{"formula": "clean (110) surface of tungsten", "case": "reaction HfCl4 → HfCl3* + Cl* at a full inhibitor layer of acetone (bound by acetone → C3H5O* + ½ H2; 4.7 per nm²), simulation cell cross-section 1.48 nm²", "xc": "r²SCAN+rVV10", "Bader partial charge on the reacting W atom in the transition-state structure [e]": 0.29, "Bader partial charge on the reacting Hf atom in the transition-state structure [e]": 2.43, "Bader partial charge on the reacting Cl atom in the transition-state structure [e]": -0.65}